Task: estimate the DFT (r2SCAN) result for MgPb2S5Sn2 (11-20) (space group R3m) (6.0 Å film).
Answer: electron affinity 3.81 eV